## OH-terminated m-HfO₂(1̄11) (terminal OH: 2.3 nm⁻², bridging OH: 2.3 nm⁻²), Hf atom (bonded to 4 F, and to 2 O of the surface) of intact adsorbed HfF4, adsorption density 0.76 nm⁻²
r2SCAN ΔSCF on r2SCAN+rVV10 geometries results
remark: not checked against measurements; less sure for a transition metal in a compound
XPS chemical shift of Hf 4f7/2 vs. Hf bonded to 4 F in HfF₄(g): -2.90 eV
initial-state term of ΔE_B(Hf 4f7/2) relative to Hf attached to 4 F in HfF₄ gas: -1.09 eV
final-state term of ΔBE(Hf 4f7/2) vs. gas-phase HfF₄ (reference Hf bonded to 4 F): -1.81 eV